Computed values

According to PET-OMAD-S (machine-learned potential), the (001) Rh$_{2}$Pt surface (I4/mmm, tetragonal) (11.5 Å film) has a surface energy γ of 2.83 J/m2.

According to HSE06, a neutral N vacancy (next to 1 In and 5 Sc) in Sc6InN7 (R-3) (28-atom cell) has a calculated largest E$_{g}$ near the Fermi energy of 0.990 eV and a calculated HOMO-LUMO gap of 0.000 eV.

According to LDA, Al substituting for Ga in Ti$_{10}$Ga$_{6}$N (P$\bar{3}$1m, trigonal) (16.7% Al) has a near-Fermi-level density of states (DOS, window half-width ≈ 0.4 eV) of 0.952 states/eV per atom.

According to PBEsol, the (0001) surface of Mg3Ni2In2 (R-3m) (13.9 Å film) has a near-Fermi-level density of states (DOS, window half-width ≈ 0.2 eV) of 0.395 states/eV per atom.

At the r²SCAN level, the (11-20) surface of Al2BPAs2 (P3m1) (7.5 Å film) shows an EA of 4.32 eV.

At the r²SCAN+rVV10 level, an atomically thin sheet of tin(II) iodide (C2/m, monoclinic) (2 layers) shows an average nearest-neighbor distance of 3.184 Å, a thickness t measured between outermost atomic centres of 10.78 Å and a mean interlayer spacing ⟨d⟩ of 7.051 Å.

According to r²SCAN, As substituting for P in BaIr$_{8}$P$_{4}$ (P$\bar{1}$, triclinic) (1 in 8) has an energy of substitution of 1.02 eV.

At the HSE06 level, an atomically thin sheet of SnAsTe$_{3}$ shows an E$_{vac}$ − E$_{F}$ of 5.00 eV.

According to HSE06, the (11$\bar{2}$0) La$_{2}$LuScO$_{6}$ surface (P3m1, trigonal) (3.7 Å film) has a surface energy γ of 0.62 J/m2.

According to PBEsol, a neutral Ir vacancy (5-fold site) in LaIr$_{2}$GeP (P4/nmm, tetragonal) (30-atom cell, from the pure elements) has an energy of formation of 1.24 eV.

According to PBEsol, Hf3RhCo2 (Cmmm) has an E$_{form}$ of -0.54 eV/atom.

At the HSE06 level, the (100) surface of CsHO (Pnma) (11.0 Å film) shows a calculated electronic band gap of 3.87 eV.

According to PBEsol, Fe$_{5}$Pd (P2/m, monoclinic) has an average volume per atom of 12.0 A^3/atom.

According to HSE12, the (111) surface of Sc6Sn2N (Fm-3m) (5.1 Å film) has a near-Fermi-level density of states (DOS, window half-width ≈ 0.2 eV) of 0.630 states/eV per atom.

At the vdW-DF3-opt2 level, an atomically thin sheet of Hf$_{3}$S$_{4}$SeTe (Cm, monoclinic) (2 layers) shows an energy of cleavage of 0.31 J/m2.

At the PBEsol+DMFT level, neutral antisite Cr on the Mn sublattice (site 1 of 3) in Mn$_{4}$CrO$_{8}$ (C2/m, monoclinic) (26-atom cell) (remark: not the ground state) shows a long-time d-shell moment in the paramagnet (maximum over sites) of 4.817 μB and a largest instantaneous d-shell magnetic moment of 4.835 μB.

According to r²SCAN, Zr5Rh4Cu (P4/mmm) has a unit-cell parameter a of 3.299 Å, a lattice parameter c of 16.13 Å, a D$_{calc}$ of 8.806 g/cm³, an average nearest-neighbor distance of 2.822 Å and a shortest interatomic distance d$_{min}$ of 2.818 Å.

According to PBEsol, Cu substituting for Cd (site 2 of 3) in Cd2HgS3 (P1) (1 in 12) has an energy of substitution of 1.37 eV.

At the HSE06 level, the (11$\bar{2}$0) ordered Rb$_{0.5}$K$_{2.5}$P surface (P3m1, trigonal) (14.1 Å film) shows a surface energy γ of 0.24 J/m2.

At the PET-OMat-S (machine-learned potential) level, SrPb4S5 (Immm) shows a modulus of rigidity (Hill average) of 27.29 GPa, an E$_{VRH}$ of 69.11 GPa, a highest Γ-point phonon frequency of the simulation cell of 225.1 cm⁻¹, a Poisson's ratio (Voigt–Reuss–Hill average) of 0.266, a speed of sound (longitudinal, polycrystalline) of 3.617 km/s and a transverse wave speed c$_{T}$ in a polycrystalline solid of 2.041 km/s.

At the rev-vdW-DF2 level, the (11$\bar{2}$0) Sc$_{2}$InS surface (R3m, rhombohedral) (7.0 Å film) (remark: doubtful: it includes the strain energy of another functional's geometry) shows a surface energy γ of 1.23 J/m2.

At the MACE-MPA-0 (machine-learned potential) level, ordered Sr$_{0.5}$Ca$_{0.5}$PdP (Pmm2, orthorhombic) (remark: doubtful: the cell and its end members may not have kept one structure) shows a ΔH$_{mix}$ relative to CaPdP (Pmc21) and SrPdP (Pmc21) of -0.822 meV atom⁻¹.

At the BEEF-vdW level, a neutral Ge-on-Al antisite in Y3IrAl3SnGe (P3) (27-atom cell, from the pure elements) (remark: doubtful: it includes the strain energy of another functional's geometry) shows an energy of formation of 0.82 eV.

According to HSE06, Ge3Sb2Se3Te3 (P1) (remark: doubtful: the average over energy may be far from the value at the Fermi level itself, and can even change the other way) has a near-Fermi-level density of states (DOS, window half-width ≈ 0.4 eV) of 0.163 states/eV per atom.

At the PBEsol level, Zn substituting for B in magnesium boron nitride (P4/mmm, tetragonal) (1 in 8) shows a total spin magnetic moment of the cell of 1 μB and a maximum spin magnetic moment on a single atom of 0.115 μB.

According to rev-vdW-DF2, neutral antisite Ir on the Ta sublattice in Ta$_{2}$IrAl$_{3}$ (P6$_{3}$/mmc, hexagonal) (36-atom cell) has a near-Fermi-level density of states (DOS, window half-width ≈ 0.4 eV) of 0.496 states/eV per atom.

According to TM, aluminum sulfide (C2/m, monoclinic) (remark: doubtful: it includes the strain energy of another functional's geometry) has an E$_{form}$ of -1.11 eV/atom. As measured, Al2S3 (P61) has a formation enthalpy of -172.9 kcal/mol (298 K, combustion microbomb calorimetry).

At the PET-OMat-S (machine-learned potential) level, In$_{2}$TeS$_{4}$ (I4/m, tetragonal) shows an average volume per atom of 28.2 A^3/atom.

According to r²SCAN+SOC, Ta$_{3}$Mo (C2/m, monoclinic) has a near-Fermi-level density of states (DOS, window half-width ≈ 0.2 eV) of 0.965 states/eV per atom.

At the TM level, a neutral Ti vacancy in TiTa$_{5}$C$_{3}$ (R3, rhombohedral) (36-atom cell) shows a near-Fermi-level density of states (DOS, window half-width ≈ 0.4 eV) of 0.500 states/eV per atom.

According to SevenNet-0 (machine-learned potential), a neutral Ca vacancy (7-fold site) in Ca$_{4}$Cu (P$\bar{1}$, triclinic) (30-atom cell, Cu-rich) (remark: doubtful: a label or description may not fit the structure that was computed) has an energy of formation of 0.70 eV.

At the PBEsol+DMFT level, Co2VSi2 (I4/mmm) shows a long-time d-shell moment in the paramagnet (maximum over sites) of 0.747 μB, a largest instantaneous d-shell magnetic moment of 2.086 μB and a quasiparticle mass enhancement of 1.619.